When substitutional Ga on Ge or Si sites at the Si0.5Ge0.5/Si(110) interface (incorporated dose: 1.19x10^14 at/cm2) is calculated with r2SCAN (remark: the alloy is an ordered stand-in), the substitutional impurity energy in the bulk of the silicon, referenced to the principal interfacial site is 0.25 eV, the ΔE vs. main interface site (Si site, atomic layer 5 of Si) is 0.25 eV, the energy at the substitutional site in the third Si atomic layer relative to the main interface site is 0.22 eV, the energy with respect to the main interfacial site when replacing Si in the first atomic layer of silicon is 0.11 eV, the energy with respect to the main interfacial site when replacing germanium in the first atomic layer of Si0.5Ge0.5 is 0.05 eV and the energy with respect to the main interfacial site when replacing silicon in the first atomic layer of Si0.5Ge0.5 is 0.07 eV.
When substitutional Se on Ge or Si sites at the Si0.5Ge0.5/Si(111) interface (incorporated dose: 1.95x10^14 at/cm2) is calculated with HSE06 (remark: the alloy is an ordered stand-in), the substitutional impurity energy in the bulk of the silicon, referenced to the principal interfacial site is 0.00 eV, the energy at the substitutional site in the third Si atomic layer relative to the main interface site is 0.00 eV, the energy with respect to the main interfacial site when replacing Si in the first atomic layer of silicon is 0.04 eV and the relative energy (Ge site in bulk-like Si0.5Ge0.5 vs. main interface site) is 0.00 eV.
We ran HSE06 on substitutional In on Ge or Si sites at the Si0.75Ge0.25/Si(001) interface (incorporated dose: 1.69x10^14 at/cm2) (remark: the alloy is an ordered stand-in) and found that its substitutional impurity energy in the bulk of the silicon, referenced to the principal interfacial site is 0.19 eV, its energy with respect to the main interfacial site when replacing silicon in the first atomic layer of Si0.75Ge0.25 is 0.05 eV, its relative energy (Si site in the 2nd atomic layer of Si0.75Ge0.25 vs. main interface site) is 0.00 eV and its relative energy (Si site in bulk-like Si0.75Ge0.25 vs. main interface site) is -0.04 eV.
When Al in place of Ge or Si at the interface of NiSi0.5Ge0.5(010) on Si0.5Ge0.5(001) (1.62×10¹⁴ per cm²) is calculated with HSE06 (remark: an idealized interface; the same calculation in r2SCAN failed its lab check), the relative energy (Si site in bulk-like Si0.5Ge0.5 vs. main interface site) is 1.54 eV, the energy on the Ge site in the third Si0.5Ge0.5 atomic layer relative to the main interface site is 1.22 eV, the energy on the Ge site in the third NiSi0.5Ge0.5 atomic layer relative to the main interface site is 0.00 eV and the relative energy (Ge site in bulk-like NiSi0.5Ge0.5 vs. main interface site) is 0.00 eV.
We ran r2SCAN on P substituting for Si at the C49-TiSi2(021)/Si(110) interface (incorporated dose: 1.19x10^14 at/cm2) (remark: the contact is strongly strained; an idealized interface; this method failed its lab check) and found that its substitutional impurity energy in the bulk of the silicon, referenced to the principal interfacial site is 1.13 eV, its ΔE vs. main interface site (Si site, atomic layer 5 of Si) is 0.99 eV, its energy at the substitutional site in the third Si atomic layer relative to the main interface site is 0.74 eV, its energy with respect to the main interfacial site when replacing Si in the first atomic layer of silicon is 0.15 eV, its substitutional site energy on the Si site in the fourth atomic layer of C49-TiSi2, relative to the main interface site is 0.00 eV and its energy difference between X_Si in bulk C49-TiSi2 and the impurity at the main interface site (bulk minus interface) is 0.61 eV.
When Mg in place of Al, Ga or In at the interface of In0.5Al0.5As on In0.5Ga0.5As(001) (1.44×10¹⁴ per cm²) is calculated with r2SCAN, the energy with respect to the main interfacial site when replacing aluminum in the first atomic layer of In0.5Al0.5As is 0.05 eV, the relative energy (In site in bulk-like In0.5Al0.5As vs. main interface site) is 0.19 eV and the relative energy (Al site in bulk-like In0.5Al0.5As vs. main interface site) is 0.11 eV.
We ran r2SCAN on Cd in place of Al or Ga at the interface of Al0.5Ga0.5As on GaAs(001) (1.56×10¹⁴ per cm²) and found that its relative energy (Al site in bulk-like Al0.5Ga0.5As vs. main interface site) is 0.06 eV and its relative energy (Ga site in bulk-like Al0.5Ga0.5As vs. main interface site) is 0.03 eV.
When H as an interstitial at the interface of TiN(111) on Si(111) (1.95×10¹⁴ per cm²) is calculated with r2SCAN (remark: another sort of site lies lower; the contact is strongly strained; an idealized interface; this method failed its lab check), the energy of an interstitial in bulk Si relative to the main interface site is 2.27 eV, the energy of an interstitial at the interface relative to the main interface site is 0.00 eV, the E(X_Si, interface) − E(X, main interface site) is -0.11 eV and the E_rel of an interstitial in the TiN interior vs. the main interface site is 3.25 eV.
When Al in place of Ge or Si at the interface of Si0.5Ge0.5 on Si(110) (1.19×10¹⁴ per cm²) is calculated with HSE06 (remark: the alloy is an ordered stand-in), the substitutional impurity energy in the bulk of the silicon, referenced to the principal interfacial site is 0.32 eV, the relative energy (Si site in the 2nd atomic layer of Si0.5Ge0.5 vs. main interface site) is 0.00 eV, the relative energy (Ge site in the 2nd atomic layer of Si0.5Ge0.5 vs. main interface site) is 0.03 eV and the relative energy (Si site in bulk-like Si0.5Ge0.5 vs. main interface site) is -0.04 eV.
When substitutional Tl on Ge or Si sites at the Si0.75Ge0.25/Si(110) interface (incorporated dose: 1.19x10^14 at/cm2) is calculated with r2SCAN (remark: the alloy is an ordered stand-in), the relative energy (Ge site in the 2nd atomic layer of Si0.75Ge0.25 vs. main interface site) is 0.03 eV and the relative energy (Si site in bulk-like Si0.75Ge0.25 vs. main interface site) is -0.02 eV.
We ran r2SCAN on W in place of Ti at the interface of C54-TiSi2(311) on Si(111) (1.3×10¹⁴ per cm²) (remark: a nearly equal site gives another shift; the contact is strongly strained; an idealized interface; this method failed its lab check) and found that its energy of an interstitial in bulk Si relative to the main interface site is 3.92 eV, its E(X_Ti, C54-TiSi2 layer 1) − E(X, main interface site) is 0.09 eV, its energy change on moving the impurity from the main interface site to a substitutional Ti site in the second atomic plane of C54-TiSi2 is 0.00 eV and its relative substitution energy, Ti site, C54-TiSi2 bulk, vs. main interface site is -0.15 eV.
When C substituting for Si at the TiSi(010)/Si(110) interface (incorporated dose: 1.59x10^14 at/cm2) is calculated with r2SCAN (remark: another sort of site lies lower; the contact is strongly strained; an idealized interface; this method failed its lab check), the substitutional impurity energy in the bulk of the silicon, referenced to the principal interfacial site is 0.90 eV, the ΔE vs. main interface site (Si site, atomic layer 5 of Si) is 0.88 eV, the energy at the substitutional site in the third Si atomic layer relative to the main interface site is 0.67 eV, the solute energy relative to the main interface site (Si site, second atomic layer on the Si side) is 0.53 eV, the energy with respect to the main interfacial site when replacing Si in the first atomic layer of silicon is 0.66 eV and the energy with respect to the main interfacial site when replacing silicon in the first atomic layer of TiSi is 0.33 eV.